DFT results

## OsSi17N24 (space group Pm), no spin
r2SCAN results
volume: 11 Å³/atom

## MgGd2O4 (space group Pnma)
r2SCAN results
net magnetic moment: 0.0 μB/atom

## Ga2MgGeN4 (space group Pmn2_1), (1 0 0)-oriented surface
r2SCAN results
surface energy: 1.9 J/m2

## Ba3Ga3NbSi2O14 (space group P321), neutral O vacancy
HSE06 results
change of the net moment by a vacancy: 0.00 μB

## ordered Ag2Te0.5Se2.5 (space group P1), (1 1 1)-oriented surface
r2SCAN results
surface energy: 0.2 J/m2

## Nb10Ge6C (space group P-31m), (0001)-oriented surface
r2SCAN results
work function: 3.5 eV

## Cd2GeO4 (space group Pnma)
r2SCAN results
volume: 16 Å³/atom

## Ga7TiB8F32 (space group P1), (0 1 1)-oriented surface
r2SCAN results
remark: perhaps lowered by a distortion
surface energy: 0.1 J/m2

## monoclinic Cu2SiS3, P_S center
r2SCAN, against HSE06's band edges results
defect's deepest level, from the nearer band edge: 1.15 eV
dopant acceptor level above the valence-band top: 1.15 eV

## TaSe3 (space group P2_1/m)
r2SCAN+rVV10 results
net magnetic moment: 0.0 μB/atom

## Ni2CuO4 (space group C2/m)
r2SCAN results
volume: 10 Å³/atom

## RhBe (space group Pm-3m)
r2SCAN results
volume: 11 Å³/atom

## W16Sr7LiO48 (space group P1)
r2SCAN+U results
largest atomic moment: 0.46 μB
magnetisation: 0.17 T
lead of parallel spins over the best other order: 4 meV per magnetic atom

## In7PdAs8S32 (space group C2)
r2SCAN+rVV10 results
shear modulus: 12 GPa
Young's modulus: 30 GPa

## ordered In0.75Al0.25 (space group R-3m)
r2SCAN results
net magnetic moment: 0.0 μB/atom

## Al4Au3Zr2 (space group Cmce), (1 0 1)-oriented surface
r2SCAN results
work function: 4.4 eV

## CuLiO (space group I4/mmm)
HSE06 results
calculated band gap: 2.4 eV

## beta-Ge3N4
HSE06 results
calculated least direct gap: 3.70 eV
calculated band gap with spin-orbit coupling: 3.70 eV

## TiZr2C3 (space group P-3m1), dilute Ir solute
r2SCAN results
heat of solution of Ir: 1.53 eV
heat of solution of Ir at saturation: 2.00 eV
change of volume by one atom of Ir: 14.1 Å³

## hexagonal InFeO3, start: r²SCAN
spin-polarised G₀W₀@r2SCAN results
margin from the conduction edge up to the lowest empty d level by G0W0 from r2SCAN: 0.00 eV

## ThBiTe (space group P4/nmm), (1 0 1)-oriented surface
r2SCAN results
surface energy: 0.6 J/m2

## V5GeSi2 (space group Fmmm), (1 0 0)-oriented surface
r2SCAN results
remark: on (100), next to V
energy of H2's fragments side by side in r2SCAN: -2.00 eV

## ZrAs2 (space group Pnma)
r2SCAN results
density: 6.95 g/cm³
energy above competing phases: -72 meV/atom
cohesive energy: 4.76 eV/atom
states at Fermi level: 0.12 per eV per atom

## PbK2Te2 (space group C2/c)
r2SCAN+rVV10 results
density: 4.24 g/cm³
energy above competing phases: 57 meV/atom
cohesive energy: 2.86 eV/atom